1. AlCl3, sheet: r2SCAN (remark: doubtful) conduction-band effective mass 1.36 mₑ
2. trigonal ScGa2AlN4 (space group P3m1, no. 156): PBE conduction-band effective mass 0.26 mₑ